| Compound | Symmetry | System | Method | Remark | Calculated band gap Eg [eV] | observed |
|---|---|---|---|---|---|---|
| CsNaLiTaS4 | I-4 | under 1 GPa | SCAN0 | - | 4.52 | - |
| WCo2 | Fd-3m | - | PBEsol+SOC | - | 0.00 | - |
| Pd3Si | Pm-3m | at the lattice parameters of Ni3Si | HISS | - | 0.00 | - |
| Cd2HgSeTe2 | Cm | - | DSH | - | 1.04 | - |
| FePt2Ni | P4/mmm | -2.25% uniaxial strain along [001], other dimensions held | LDA | - | 0.00 | - |
| MgHg5Se4Te2 | P3m1 | - | mTASK | - | 0.00 | - |
| V5Mg | Cmmm | - | HSE06 | - | 0.00 | - |
| Mg4TeSe3 | Pm-3m | - | r2SCAN | - | 1.85 | - |
| Mg2Cd4ZnSe7 | R3m | - | HSE12s | - | 1.98 | - |
| Ag2ZnSiSTe3 | Cm | - | rMS-RPBEl | - | 0.35 | - |
| Al5P3As2 | I-4m2 | - | HSE06 | - | 2.15 | - |
| A15 V3Ge | Pm-3n | +2.4% uniaxial strain along [110], other dimensions held | HSE06 | - | 0.00 | unstrained V3Ge (A15, Pm-3n): band gap 0 eV (a metal, no gap) |
| SrGe2Te3 | P-3m1 | at the lattice parameters of SrSn2Te3 | PBEsol | - | 1.00 | - |
| Ti6N | P-31m | +1.5% (0001) biaxial strain, out-of-plane dimension fixed | HSE06 | - | 0.00 | - |
| CoTeI | Pmmn | uniaxial strain ∥ [100]: +2.4%, transverse dimensions constant | r2SCAN+rVV10 | - | 0.00 | - |
| Hg2Mg2Se3Te | P-4m2 | (100) in-plane biaxial strain of +1.6% | LDA | doubtful: the gap is so narrow that the bands may be crossed or inverted | 0.03 | - |
| GaAl2NP2 | P3m1 | (0001) in-plane biaxial strain of +0.5% | HSE06 | doubtful: the cell may not be fully relaxed | 0.89 | - |
| TiW6 | R-3m | - | HSE12s | - | 0.00 | - |
| α-quartz SiO2 | P3221 | - | HSE06 | - | 7.60 | band gap 9.3 eV (quartz, single crystal, 298 K, indirect) |
| Mg2LaTaO6 | R-3 | - | AM05 | - | 4.31 | - |
| CdPbF6 | R-3 | - | r2SCAN | - | 3.07 | - |
| Cu3Si2 | R-3m | - | AM05 | - | 0.00 | - |
| ZnWO4 | P2/c | +1.2% uniaxial strain along [001] | HSE06 | - | 4.41 | - |
| Hf2GaC | R-3m | +0.75% strain applied along the [11-20] axis | r2SCAN+SOC | - | 0.00 | - |